Calculations on argon at an interstitial site in monoclinic diarsenic tritelluride with DD-RSH-CAM (remark: this charge state isn't settled) yield a distance from the Ar atom to its nearest neighbour, Te (charge +2) of 3.13 Å and a distance from the Ar atom to its nearest neighbour, Te (charge 0) of 3.09 Å. With ωB97X-D3(BJ), we obtain for the reactant complex of the gas-phase protolysis Ru(acac)2(CO)2 + H2O2 → Ru(acac)(OOH)(CO)2 + Hacac (singlet; Hacac: acetylacetone (enol), acac: acetylacetonate) a H-O distance (bond that the reaction forms) of 1.85 Å and a H-O Mayer bond order (bond that the reaction forms) of 0.04. With HSE06 on r²SCAN+rVV10 geometries, we obtain for the polar Pca2₁ phase of Hf0.5Zr0.5O2 with 6.25 cat.% Lu and compensating vacancies on 1.56% of O sites (film orientation (001), biaxial strain +2%, one Hf15Zr15Lu2O63 SQS, switching path: uniform, polar ↔ spacer layer swap) a calculated band gap (at the transition state) of 5.03 eV. With LAK on r²SCAN geometries, we obtain for a Zn atom (bonded to 4 O at 1.90 to 2.14 Å) in amorphous In-Zn oxide (In:Zn = 1:3) (defect-free, quenched sample 5) (remark: such values missed their lab check; a learned potential made the glass) a quadrupole coupling C_Q of ⁶⁷Zn of 37.1 MHz. With r²SCAN on HSE06 geometries, we obtain for a pair made of a germanium-on-gallium substitution and a zinc-on-gallium substitution in beta-gallium sesquioxide (space group C2/m) (charge +1, spin 1/2, on the Ga site with 4 O at a mean 1.84 Å and the Ga site with 4 O at a mean 1.84 Å, about C1 symmetry, nucleus: Ga with 4 O at 1.81 to 1.91 Å, 1.91 Å from the atom with the most spin) a quadrupole coupling eQVzz/h of ⁶⁹Ga of 26.6 MHz and a net spin on the atom (in its Voronoi cell) of -0.006 electrons. With one-shot HSE06 on r²SCAN+rVV10 orbitals and geometries, we obtain for an isolated AlN(100) slab of 8 cation planes built from the B1 (Fm-3m) phase (2 by 2 cell, each surface having taken up 3 H2O for every 32 Å²) (remark: not checked against measurements) an energy of the crystal that it was cut from relative to the bulk wurtzite (P63mc) phase of 314.4 meV per cation. With r²SCAN+rVV10, we obtain for Cl2 adsorbed on hydroxylated monoclinic HfO2(-111), with 2.3 terminal OH, 2.3 bridging OH and 2.3 H2O per nm² (coverage 0.76 per nm², intact) a net Bader charge on the adsorbate of -0.17 e and a vacuum level shift on adsorption of 0.17 eV. Calculations on Na on Al's site in alpha-Al2O3 (space group R-3c) (charge -1, spin 1/2, about C1 symmetry, nucleus: Al with 6 O at 1.81 to 2.04 Å, 1.88 Å from the atom with the most spin) with r²SCAN on HSE06 geometries yield a quadrupole coupling eQVzz/h of ²⁷Al of -4.99 MHz and a net spin on the atom (in its Voronoi cell) of -0.006 electrons.